Computed values

Within detailed balance with unit sticking on optB88-vdW//rev-vdW-DF2, Al(CH3CH(CH2)CH3)2I adsorbed on Al/Cu-terminated η2-CuAl(001) (axes b < c < a) (remark: the same calculation in rev-vdW-DF2 missed its lab check on binding energies) is found to have a log10 of the desorption rate constant in s⁻¹ (200 °C) of -2.7, a log10 of the desorption rate constant in s⁻¹ (300 °C) of 1.0 and a log10 of the desorption rate constant in s⁻¹ (400 °C) of 3.6.